Calculated properties

Compound & Space group & Case & Functional & Rhenium Bader net charge in the minimum-energy state [e] & μ(Re) in the lowest-energy state [μ_B] & Relaxation volume Ω$_{rel}$ of the lowest-energy state [Å3] & d$_{min}$(Re-C) in the lowest-energy configuration [Å] & d$_{min}$(Re-Nb) in the lowest-energy configuration [Å] \\
\hline
NbC & Fm-3m & Re migration by the interstitial mechanism & DFT-r2SCAN & 0.50 & 0 & 26.1 & 1.96 & 2.25 \\